Task: estimate the HSE06 hybrid DFT result for YIn(AsO4)2 (I-4m2).
Answer: electronic permittivity 3.38, refractive index 1.84, birefringence 0.123, reflectance below the gap 0.087 and electronic polarisability 16.0 Å³ per formula unit

Q: What does r2SCAN meta-GGA give for tetragonal Zn2SnSiP4 (I-4, #82)?
A: The isochoric specific heat at 298 K is 0.430 J/(g K).

Q: What does r2SCAN+rVV10 give for orthorhombic BaLaAgTe2S (Cmcm, #63)?
A: The mean on site force constant (Ag) is 50 N/m, the mean on site force constant (Ba) is 55 N/m, the mean on site force constant (La) is 105 N/m, the mean on site force constant (Te) is 80 N/m and the mean on site force constant (S) is 79 N/m.

Task: estimate the r2SCAN+rVV10 result for tetragonal AgIn5Te8 (P-42m, #111) (temperature: 600 K).
Answer: frequency below which heat is carried in 100 nm grains (50%) 28 cm-1 and frequency below which heat is carried in 100 nm grains (90%) 53 cm-1